Computed values

r2SCAN, intrinsic part, bands filled at 300 K predicts that the Zn-Al compound ZnAl$_{2}$ [P-3m1] (remark: two meshes differ by 41) has a spin Hall conductivity in r2SCAN with the spin along its own flow of 17 ħ/e S/cm. r2SCAN, intrinsic part, bands filled at 300 K predicts that Ti$_{4}$S (titanium sulfide) [P2/c] has a spin Hall conductivity in r2SCAN with the spin along its own flow of 30 ħ/e S/cm and a spin Hall conductivity in r2SCAN of -31 ħ/e S/cm. r2SCAN, intrinsic part, bands filled at 300 K gives Ta$_{5}$Al$_{3}$B (tantalum aluminum boride) [P6$_{3}$/mcm] a spin Hall conductivity in r2SCAN with the spin along its own flow of 118 ħ/e S/cm and a spin Hall conductivity in r2SCAN of -963 ħ/e S/cm. r2SCAN, intrinsic part, bands filled at 300 K gives Zr2CuSi2 [C2/m] a spin Hall conductivity in r2SCAN with the spin along its own flow of 82 ħ/e S/cm and a spin Hall conductivity in r2SCAN of -117 ħ/e S/cm. r2SCAN, intrinsic part, bands filled at 300 K gives HfZr$_{4}$C$_{5}$ (hafnium zirconium carbide) [I4/mmm] a spin Hall conductivity in r2SCAN with the spin along its own flow of 149 ħ/e S/cm and a spin Hall conductivity in r2SCAN of -218 ħ/e S/cm. r2SCAN, intrinsic part, bands filled at 300 K gives Y2CdGe2 [P4/mbm] a spin Hall conductivity in r2SCAN with the spin along its own flow of 84 ħ/e S/cm and a spin Hall conductivity in r2SCAN of -6 ħ/e S/cm. r2SCAN, intrinsic part, bands filled at 300 K predicts that the V-Mo-Ru compound V$_{2}$MoRu [Fm-3m] has a spin Hall conductivity in r2SCAN with the spin along its own flow of 0 ħ/e S/cm and a spin Hall conductivity in r2SCAN of -95 ħ/e S/cm. r2SCAN, intrinsic part, bands filled at 300 K predicts that Bi3O3Se [R-3] has a spin Hall conductivity in r2SCAN with the spin along its own flow of 292 ħ/e S/cm and a spin Hall conductivity in r2SCAN of 68 ħ/e S/cm.